crystal  space group  functional  result
SrBiNO2  I4/mcm  PET-OMAD-S (machine-learned potential)  V/N 14.8 Å³/atom
Zn2Cr2Ta2O9  C2  DFT-r2SCAN  total magnetic moment per atom 0.53 μ_B/atom